First-principles data

At the DFT-PBEsol level, palladium on the nickel site in MnP-type NiSi (remark: not checked against measurements) shows a change in defect formation energy at -1.5% volumetric strain under hydrostatic deformation of 106 meV, a change in defect formation energy at +1.5% volumetric strain under hydrostatic deformation of -101 meV, a formation energy relative to the unstrained crystal at -2% biaxial strain in the (001) plane of 140 meV, a formation energy relative to the unstrained crystal at +2% biaxial strain in the (001) plane of -124 meV, a formation energy relative to the unstrained crystal at -1% strain under [100] uniaxial stress of 30 meV and a formation energy relative to the unstrained crystal at +1% strain under [100] uniaxial stress of -29 meV.
According to DFT-HSE06, bromine on the oxygen site in m-HfO<sub>2</sub> (in its lowest form at each charge) (remark: not checked against measurements) has a ΔE<sub>f</sub> (q = +1, E<sub>F</sub> = E<sub>VBM</sub>) at a hydrostatic volume change ΔV/V<sub>0</sub> = -1.5% of 119 meV, a ΔE<sub>f</sub> (q = +1, E<sub>F</sub> = E<sub>VBM</sub>) at a hydrostatic volume change ΔV/V<sub>0</sub> = +1.5% of -164 meV, a ΔE<sub>form</sub> (-2% biaxial strain, (001) plane, q = +1, E<sub>F</sub> at VBM) of 598 meV, a ΔE<sub>form</sub> (+2% biaxial strain, (001) plane, q = +1, E<sub>F</sub> at VBM) of -588 meV, a ΔE<sub>f</sub> (q = +1, E<sub>F</sub> = E<sub>VBM</sub>) at -1% strain under uniaxial stress along [100] of -4 meV and a ΔE<sub>f</sub> (q = +1, E<sub>F</sub> = E<sub>VBM</sub>) at +1% strain under uniaxial stress along [100] of -7 meV.
According to DFT-HSE06, Mn on Si's site in 3C-SiC (F-43m) (in its lowest form at each charge) (remark: not checked against measurements) has a formation energy relative to the unstrained crystal at -1.5% hydrostatic volume strain, defect charge 0 of 65 meV, a formation energy relative to the unstrained crystal at +1.5% hydrostatic volume strain, defect charge 0 of -66 meV, an E<sub>f</sub>(ε) − E<sub>f</sub>(0) for charge state q = 0, biaxial strain ε = -2% in the (001) plane, most favorable orientation of -76 meV, an E<sub>f</sub>(ε) − E<sub>f</sub>(0) for charge state q = 0, biaxial strain ε = +2% in the (001) plane, most favorable orientation of -214 meV, a formation energy at -1% strain under [110] uniaxial stress relative to the unstrained crystal, charge state 0, energetically most favourable orientation of -17 meV and a formation energy at +1% strain under [110] uniaxial stress relative to the unstrained crystal, charge state 0, energetically most favourable orientation of -79 meV.
At the DFT-HSE06 level, a pair made of a vacant zinc site and nitrogen on the oxygen site in monoclinic InGaZnO<sub>4</sub> (P2/m, #10) (with its cations ordered, in its lowest form at each charge) (remark: the supercell may bias an open shell's anisotropy; not checked against measurements) shows a ΔE<sub>f</sub> (q = -2, E<sub>F</sub> = E<sub>VBM</sub>) at a hydrostatic volume change ΔV/V<sub>0</sub> = -1.5% of 14 meV, a ΔE<sub>f</sub> (q = -2, E<sub>F</sub> = E<sub>VBM</sub>) at a hydrostatic volume change ΔV/V<sub>0</sub> = +1.5% of -38 meV, a ΔE<sub>form</sub> (-2% biaxial strain, (001) plane, q = -2, E<sub>F</sub> at VBM) of 302 meV, a ΔE<sub>form</sub> (+2% biaxial strain, (001) plane, q = -2, E<sub>F</sub> at VBM) of -349 meV, a ΔE<sub>f</sub> (q = -2, E<sub>F</sub> = E<sub>VBM</sub>) at -1% strain under uniaxial stress along [100] of 42 meV and a ΔE<sub>f</sub> (q = -2, E<sub>F</sub> = E<sub>VBM</sub>) at +1% strain under uniaxial stress along [100] of -46 meV.
At the DFT-HSE06 level, a vacant sulfur site in cubic ZnS (in its lowest form at each charge) (remark: not checked against measurements) shows a ΔE<sub>f</sub> (q = -1, E<sub>F</sub> = E<sub>VBM</sub>) at a hydrostatic volume change ΔV/V<sub>0</sub> = -1.5% of -172 meV, a ΔE<sub>f</sub> (q = -1, E<sub>F</sub> = E<sub>VBM</sub>) at a hydrostatic volume change ΔV/V<sub>0</sub> = +1.5% of 152 meV, a ΔE<sub>f</sub> at -2% biaxial strain in the (001) plane, lowest-energy defect orientation, q = -1, E<sub>F</sub> = E<sub>VBM</sub> of -409 meV, a ΔE<sub>f</sub> at +2% biaxial strain in the (001) plane, lowest-energy defect orientation, q = -1, E<sub>F</sub> = E<sub>VBM</sub> of -1 meV, a ΔE<sub>form</sub> (-1% strain, uniaxial stress ∥ [110], q = -1, E<sub>F</sub> at VBM, most stable orientation) of -127 meV and a ΔE<sub>form</sub> (+1% strain, uniaxial stress ∥ [110], q = -1, E<sub>F</sub> at VBM, most stable orientation) of -5 meV.
At the DFT-HSE06 level, a pair made of a hydrogen interstitial and nitrogen on a lattice site in Ge (in its lowest form at each charge) shows a formation energy relative to the unstrained crystal at -1.5% hydrostatic volume strain, defect charge 0 of -79 meV, a formation energy relative to the unstrained crystal at +1.5% hydrostatic volume strain, defect charge 0 of 73 meV, an E<sub>f</sub>(ε) − E<sub>f</sub>(0) for charge state q = 0, biaxial strain ε = -2% in the (001) plane, most favorable orientation of -172 meV, an E<sub>f</sub>(ε) − E<sub>f</sub>(0) for charge state q = 0, biaxial strain ε = +2% in the (001) plane, most favorable orientation of 99 meV, a formation energy at -1% strain under [110] uniaxial stress relative to the unstrained crystal, charge state 0, energetically most favourable orientation of -101 meV and a formation energy at +1% strain under [110] uniaxial stress relative to the unstrained crystal, charge state 0, energetically most favourable orientation of -37 meV.
According to DFT-HSE06, B on Al's site next to B on Al's site in wurtzite AlN (P63mc) (in its lowest form at each charge) (remark: not checked against measurements) has a ΔE<sub>f</sub> (q = +1, E<sub>F</sub> = E<sub>VBM</sub>) at a hydrostatic volume change ΔV/V<sub>0</sub> = -1.5% of -297 meV, a ΔE<sub>f</sub> (q = +1, E<sub>F</sub> = E<sub>VBM</sub>) at a hydrostatic volume change ΔV/V<sub>0</sub> = +1.5% of 285 meV, a ΔE<sub>form</sub> (-2% biaxial strain, (001) plane, q = +1, E<sub>F</sub> at VBM) of -723 meV, a ΔE<sub>form</sub> (+2% biaxial strain, (001) plane, q = +1, E<sub>F</sub> at VBM) of 640 meV, a ΔE<sub>form</sub> (-1% strain, uniaxial stress ∥ [100], q = +1, E<sub>F</sub> at VBM, most stable orientation) of -191 meV and a ΔE<sub>form</sub> (+1% strain, uniaxial stress ∥ [100], q = +1, E<sub>F</sub> at VBM, most stable orientation) of 66 meV.
According to DFT-PBEsol, Al on Mo's site in α-MoSi2 (I4/mmm) (remark: not checked against measurements) has a change in defect formation energy at -1.5% volumetric strain under hydrostatic deformation of 70 meV, a change in defect formation energy at +1.5% volumetric strain under hydrostatic deformation of -76 meV, a formation energy relative to the unstrained crystal at -2% biaxial strain in the (001) plane of 162 meV, a formation energy relative to the unstrained crystal at +2% biaxial strain in the (001) plane of -334 meV, a formation energy relative to the unstrained crystal at -1% strain under [100] uniaxial stress of 28 meV and a formation energy relative to the unstrained crystal at +1% strain under [100] uniaxial stress of -61 meV.
According to DFT-HSE06, a pair made of nitrogen on the oxygen site and magnesium on the hafnium site in monoclinic ordered Hf<sub>0.5</sub>Zr<sub>0.5</sub>O<sub>2</sub> (Pc, #7) (an ordered alloy, in its lowest form at each charge) (remark: the supercell may bias an open shell's anisotropy; not checked against measurements) has a ΔE<sub>f</sub> (q = +2, E<sub>F</sub> = E<sub>VBM</sub>) at a hydrostatic volume change ΔV/V<sub>0</sub> = -1.5% of 69 meV, a ΔE<sub>f</sub> (q = +2, E<sub>F</sub> = E<sub>VBM</sub>) at a hydrostatic volume change ΔV/V<sub>0</sub> = +1.5% of -86 meV, a ΔE<sub>form</sub> (-2% biaxial strain, (001) plane, q = +2, E<sub>F</sub> at VBM) of 72 meV, a ΔE<sub>form</sub> (+2% biaxial strain, (001) plane, q = +2, E<sub>F</sub> at VBM) of -170 meV, a ΔE<sub>f</sub> (q = +2, E<sub>F</sub> = E<sub>VBM</sub>) at -1% strain under uniaxial stress along [100] of 16 meV and a ΔE<sub>f</sub> (q = +2, E<sub>F</sub> = E<sub>VBM</sub>) at +1% strain under uniaxial stress along [100] of -19 meV.
At the DFT-HSE06 level, a pair made of a vacant lanthanum site and silicon on the lanthanum site in A-type La<sub>2</sub>O<sub>3</sub> (in its lowest form at each charge) (remark: not checked against measurements) shows a ΔE<sub>f</sub> (q = -2, E<sub>F</sub> = E<sub>VBM</sub>) at a hydrostatic volume change ΔV/V<sub>0</sub> = -1.5% of -50 meV, a ΔE<sub>f</sub> (q = -2, E<sub>F</sub> = E<sub>VBM</sub>) at a hydrostatic volume change ΔV/V<sub>0</sub> = +1.5% of 6 meV, a ΔE<sub>form</sub> (-2% biaxial strain, (001) plane, q = -2, E<sub>F</sub> at VBM) of -673 meV, a ΔE<sub>form</sub> (+2% biaxial strain, (001) plane, q = -2, E<sub>F</sub> at VBM) of 90 meV, a ΔE<sub>form</sub> (-1% strain, uniaxial stress ∥ [100], q = -2, E<sub>F</sub> at VBM, most stable orientation) of -131 meV and a ΔE<sub>form</sub> (+1% strain, uniaxial stress ∥ [100], q = -2, E<sub>F</sub> at VBM, most stable orientation) of -29 meV.
According to DFT-HSE06, a divacancy (V2) in Si (in its lowest form at each charge) (remark: the spin is unsure) has a ΔE<sub>f</sub> (q = -1, E<sub>F</sub> = E<sub>VBM</sub>) at a hydrostatic volume change ΔV/V<sub>0</sub> = -1.5% of -277 meV, a ΔE<sub>f</sub> (q = -1, E<sub>F</sub> = E<sub>VBM</sub>) at a hydrostatic volume change ΔV/V<sub>0</sub> = +1.5% of 224 meV, a ΔE<sub>f</sub> at +2% biaxial strain in the (001) plane, lowest-energy defect orientation, q = -1, E<sub>F</sub> = E<sub>VBM</sub> of 22 meV, a ΔE<sub>form</sub> (-1% strain, uniaxial stress ∥ [110], q = -1, E<sub>F</sub> at VBM, most stable orientation) of -347 meV and a ΔE<sub>form</sub> (+1% strain, uniaxial stress ∥ [110], q = -1, E<sub>F</sub> at VBM, most stable orientation) of -12 meV.
According to DFT-HSE06, rhodium on the zirconium site in monoclinic ZrO<sub>2</sub> (P2<sub>1</sub>/c, #14) (in its lowest form at each charge) (remark: not checked against measurements) has a ΔE<sub>f</sub> (q = -1, E<sub>F</sub> = E<sub>VBM</sub>) at a hydrostatic volume change ΔV/V<sub>0</sub> = -1.5% of -8 meV, a ΔE<sub>f</sub> (q = -1, E<sub>F</sub> = E<sub>VBM</sub>) at a hydrostatic volume change ΔV/V<sub>0</sub> = +1.5% of 32 meV, a ΔE<sub>form</sub> (-2% biaxial strain, (001) plane, q = -1, E<sub>F</sub> at VBM) of -45 meV, a ΔE<sub>form</sub> (+2% biaxial strain, (001) plane, q = -1, E<sub>F</sub> at VBM) of 80 meV, a ΔE<sub>f</sub> (q = -1, E<sub>F</sub> = E<sub>VBM</sub>) at -1% strain under uniaxial stress along [100] of 37 meV and a ΔE<sub>f</sub> (q = -1, E<sub>F</sub> = E<sub>VBM</sub>) at +1% strain under uniaxial stress along [100] of -33 meV.
According to DFT-HSE06, a pair made of an oxygen interstitial and a silicon-on-nitrogen antisite defect in β-Si<sub>3</sub>N<sub>4</sub> (in its lowest form at each charge) (remark: not checked against measurements) has a ΔE<sub>f</sub> (q = -1, E<sub>F</sub> = E<sub>VBM</sub>) at a hydrostatic volume change ΔV/V<sub>0</sub> = -1.5% of 386 meV, a ΔE<sub>f</sub> (q = -1, E<sub>F</sub> = E<sub>VBM</sub>) at a hydrostatic volume change ΔV/V<sub>0</sub> = +1.5% of -386 meV, a ΔE<sub>form</sub> (-2% biaxial strain, (001) plane, q = -1, E<sub>F</sub> at VBM) of 576 meV, a ΔE<sub>form</sub> (+2% biaxial strain, (001) plane, q = -1, E<sub>F</sub> at VBM) of -596 meV, a ΔE<sub>form</sub> (-1% strain, uniaxial stress ∥ [100], q = -1, E<sub>F</sub> at VBM, most stable orientation) of 66 meV and a ΔE<sub>form</sub> (+1% strain, uniaxial stress ∥ [100], q = -1, E<sub>F</sub> at VBM, most stable orientation) of -105 meV.
At the DFT-HSE06 level, a pair made of nitrogen on the oxygen site and aluminum on the indium site in bixbyite In<sub>2</sub>O<sub>3</sub> (in its lowest form at each charge) (remark: the supercell may bias an open shell's anisotropy; not checked against measurements) shows a ΔE<sub>f</sub> (q = +2, E<sub>F</sub> = E<sub>VBM</sub>) at a hydrostatic volume change ΔV/V<sub>0</sub> = -1.5% of -32 meV, a ΔE<sub>f</sub> (q = +2, E<sub>F</sub> = E<sub>VBM</sub>) at a hydrostatic volume change ΔV/V<sub>0</sub> = +1.5% of 21 meV, a ΔE<sub>f</sub> at -2% biaxial strain in the (001) plane, lowest-energy defect orientation, q = +2, E<sub>F</sub> = E<sub>VBM</sub> of -213 meV, a ΔE<sub>f</sub> at +2% biaxial strain in the (001) plane, lowest-energy defect orientation, q = +2, E<sub>F</sub> = E<sub>VBM</sub> of -42 meV, a ΔE<sub>form</sub> (-1% strain, uniaxial stress ∥ [110], q = +2, E<sub>F</sub> at VBM, most stable orientation) of -59 meV and a ΔE<sub>form</sub> (+1% strain, uniaxial stress ∥ [110], q = +2, E<sub>F</sub> at VBM, most stable orientation) of -56 meV.
According to DFT-PBEsol, antimony on a lattice site in Ru (remark: this method missed its lab check) has a change in defect formation energy at -1.5% volumetric strain under hydrostatic deformation of 188 meV, a change in defect formation energy at +1.5% volumetric strain under hydrostatic deformation of -185 meV, a formation energy relative to the unstrained crystal at -2% biaxial strain in the (001) plane of 273 meV, a formation energy relative to the unstrained crystal at +2% biaxial strain in the (001) plane of -277 meV, a formation energy relative to the unstrained crystal at -1% strain under [100] uniaxial stress of 48 meV and a formation energy relative to the unstrained crystal at +1% strain under [100] uniaxial stress of -51 meV.
According to DFT-HSE06, nickel on the boron site in zinc-blende BN (in its lowest form at each charge) (remark: not checked against measurements) has a ΔE<sub>f</sub> (q = -1, E<sub>F</sub> = E<sub>VBM</sub>) at a hydrostatic volume change ΔV/V<sub>0</sub> = -1.5% of 365 meV, a ΔE<sub>f</sub> (q = -1, E<sub>F</sub> = E<sub>VBM</sub>) at a hydrostatic volume change ΔV/V<sub>0</sub> = +1.5% of -357 meV, a ΔE<sub>f</sub> at -2% biaxial strain in the (001) plane, lowest-energy defect orientation, q = -1, E<sub>F</sub> = E<sub>VBM</sub> of 603 meV, a ΔE<sub>f</sub> at +2% biaxial strain in the (001) plane, lowest-energy defect orientation, q = -1, E<sub>F</sub> = E<sub>VBM</sub> of -990 meV and a ΔE<sub>form</sub> (-1% strain, uniaxial stress ∥ [110], q = -1, E<sub>F</sub> at VBM, most stable orientation) of 111 meV.
At the DFT-HSE06 level, osmium on the magnesium site in MgO (in its lowest form at each charge) (remark: not checked against measurements) shows a formation energy relative to the unstrained crystal at -1.5% hydrostatic volume strain, defect charge 0 of 31 meV, a formation energy relative to the unstrained crystal at +1.5% hydrostatic volume strain, defect charge 0 of -27 meV, an E<sub>f</sub>(ε) − E<sub>f</sub>(0) for charge state q = 0, biaxial strain ε = -2% in the (001) plane, most favorable orientation of 82 meV, an E<sub>f</sub>(ε) − E<sub>f</sub>(0) for charge state q = 0, biaxial strain ε = +2% in the (001) plane, most favorable orientation of -25 meV, a formation energy at -1% strain under [110] uniaxial stress relative to the unstrained crystal, charge state 0, energetically most favourable orientation of 11 meV and a formation energy at +1% strain under [110] uniaxial stress relative to the unstrained crystal, charge state 0, energetically most favourable orientation of -13 meV.
At the DFT-HSE06 level, a pair made of a vacant oxygen site and nitrogen on the oxygen site in α-Al<sub>2</sub>O<sub>3</sub> (R-3c, #167) (in its lowest form at each charge) (remark: the supercell may bias an open shell's anisotropy; not checked against measurements) shows a formation energy relative to the unstrained crystal at -1.5% hydrostatic volume strain, defect charge 0 of 60 meV, a formation energy relative to the unstrained crystal at +1.5% hydrostatic volume strain, defect charge 0 of -66 meV, an E<sub>form</sub>(ε<sub>biax</sub> = -2%) − E<sub>form</sub>(ε<sub>biax</sub> = 0), (001) plane, q = 0 of 93 meV, an E<sub>form</sub>(ε<sub>biax</sub> = +2%) − E<sub>form</sub>(ε<sub>biax</sub> = 0), (001) plane, q = 0 of -149 meV, a formation energy at -1% strain under [100] uniaxial stress relative to the unstrained crystal, charge state 0, energetically most favourable orientation of -7 meV and a formation energy at +1% strain under [100] uniaxial stress relative to the unstrained crystal, charge state 0, energetically most favourable orientation of -42 meV.
At the DFT-HSE06 level, a vacancy of Ca next to interstitial H in CaF2 (Fm-3m) (in its lowest form at each charge) (remark: the supercell may bias an open shell's anisotropy; not checked against measurements) shows a formation energy relative to the unstrained crystal at -1.5% hydrostatic volume strain, defect charge 0 of 39 meV, a formation energy relative to the unstrained crystal at +1.5% hydrostatic volume strain, defect charge 0 of -52 meV, an E<sub>f</sub>(ε) − E<sub>f</sub>(0) for charge state q = 0, biaxial strain ε = -2% in the (001) plane, most favorable orientation of -42 meV, an E<sub>f</sub>(ε) − E<sub>f</sub>(0) for charge state q = 0, biaxial strain ε = +2% in the (001) plane, most favorable orientation of -290 meV, a formation energy at -1% strain under [110] uniaxial stress relative to the unstrained crystal, charge state 0, energetically most favourable orientation of -8 meV and a formation energy at +1% strain under [110] uniaxial stress relative to the unstrained crystal, charge state 0, energetically most favourable orientation of -37 meV.
At the DFT-HSE06 level, Cu on Si's site in zinc-blende SiGe (F-43m) (an ordered alloy, in its lowest form at each charge) (remark: the spin is unsure; not checked against measurements) shows a formation energy relative to the unstrained crystal at -1.5% hydrostatic volume strain, defect charge 0 of -16 meV, a formation energy relative to the unstrained crystal at +1.5% hydrostatic volume strain, defect charge 0 of -2 meV, an E<sub>f</sub>(ε) − E<sub>f</sub>(0) for charge state q = 0, biaxial strain ε = -2% in the (001) plane, most favorable orientation of -310 meV and an E<sub>f</sub>(ε) − E<sub>f</sub>(0) for charge state q = 0, biaxial strain ε = +2% in the (001) plane, most favorable orientation of -199 meV.
According to DFT-PBEsol, indium on the titanium site in B1 TiC (remark: not checked against measurements) has a change in defect formation energy at -1.5% volumetric strain under hydrostatic deformation of 185 meV, a change in defect formation energy at +1.5% volumetric strain under hydrostatic deformation of -180 meV, a formation energy relative to the unstrained crystal at -2% biaxial strain in the (001) plane of 376 meV, a formation energy relative to the unstrained crystal at +2% biaxial strain in the (001) plane of -377 meV, a formation energy relative to the unstrained crystal at -1% strain under [100] uniaxial stress of 76 meV and a formation energy relative to the unstrained crystal at +1% strain under [100] uniaxial stress of -78 meV.
At the DFT-PBEsol level, sulfur on a lattice site in Ir (remark: this method missed its lab check) shows a change in defect formation energy at -1.5% volumetric strain under hydrostatic deformation of 55 meV, a change in defect formation energy at +1.5% volumetric strain under hydrostatic deformation of -69 meV, a change in defect formation energy at -2% biaxial strain in the (111) plane, most favorable orientation of 41 meV, a change in defect formation energy at +2% biaxial strain in the (111) plane, most favorable orientation of -205 meV, a formation enthalpy change with uniaxial loading along [100] to -1% strain, for the preferred defect orientation of 2 meV and a formation enthalpy change with uniaxial loading along [100] to +1% strain, for the preferred defect orientation of -42 meV.
According to DFT-PBEsol, beryllium on a lattice site in W (remark: this method missed its lab check) has a change in defect formation energy at -1.5% volumetric strain under hydrostatic deformation of -147 meV, a change in defect formation energy at +1.5% volumetric strain under hydrostatic deformation of 132 meV, a formation energy relative to the unstrained crystal at -2% biaxial strain in the (110) plane of -274 meV, a formation energy relative to the unstrained crystal at +2% biaxial strain in the (110) plane of 164 meV, a formation energy relative to the unstrained crystal at -1% strain under [100] uniaxial stress of -51 meV and a formation energy relative to the unstrained crystal at +1% strain under [100] uniaxial stress of 33 meV.
At the DFT-HSE06 level, an iridium interstitial in alpha-quartz SiO<sub>2</sub> (in its lowest form at each charge) (remark: the supercell may bias an open shell's anisotropy; not checked against measurements) shows a ΔE<sub>f</sub> (q = +2, E<sub>F</sub> = E<sub>VBM</sub>) at a hydrostatic volume change ΔV/V<sub>0</sub> = -1.5% of 28 meV, a ΔE<sub>f</sub> (q = +2, E<sub>F</sub> = E<sub>VBM</sub>) at a hydrostatic volume change ΔV/V<sub>0</sub> = +1.5% of -14 meV, a ΔE<sub>form</sub> (-2% biaxial strain, (001) plane, q = +2, E<sub>F</sub> at VBM) of 112 meV, a ΔE<sub>form</sub> (+2% biaxial strain, (001) plane, q = +2, E<sub>F</sub> at VBM) of -38 meV, a ΔE<sub>form</sub> (-1% strain, uniaxial stress ∥ [100], q = +2, E<sub>F</sub> at VBM, most stable orientation) of 9 meV and a ΔE<sub>form</sub> (+1% strain, uniaxial stress ∥ [100], q = +2, E<sub>F</sub> at VBM, most stable orientation) of -24 meV.